Calculated properties

Compound & Theory & Remark & ΔE$_{r}$ (each adsorbed species calculated separately) [eV] \\
\hline
*NH$_{3}$ + *Br → *NH$_{2}$ + *HBr on Mo(111) & RPBE//rev-vdW-DF2 & not checked against measurements & 1.81 \\
B-B bond scission in adsorbed B2 to give 2 B* on Ru(10$\bar{1}$5) & optB88-vdW//rev-vdW-DF2 & not checked against measurements & -0.78 \\